Calculated properties

formula & symmetry & case & expt. & theory & result \\
\hline
rhombohedral magnesium silicon nitride & R3m & - & MgSiN2 (Pna21): density = 3140 kg/m³, or 3.14 g/cm³ (ceramic, 300 K) & DFT-PBE & lattice parameter along the a axis 3.098 Å; unit-cell edge length c 15.99 Å; ρ 3.013 g/cm³; mean NN distance 1.794 Å; mean Si–neighbor distance (4 nearest neighbors) 1.848 Å \\
trigonal AlGa$_2$As$_2$Sb & P3m1 & (11$\bar{2}$0) slab, 4.1 Å film & - & hybrid DFT (HSE06) & calculated VBM–CBM gap 2.21 eV \\
RbCd4As3 & R-3m & Se substituting for As (8-fold site), 1 in 12 & - & DFT-PBEsol & density of states N(E) averaged over approximately E$_F$ ± 0.4 eV 0.110 states/eV per atom \\
cinnabar-type mercuric telluride & - & (10$\bar{1}$0) slab, 6.9 Å film & HgTe (F-43m): ionisation energy = 5.5 eV (photoelectric threshold) & HSE06@PBE & IP 5.17 eV \\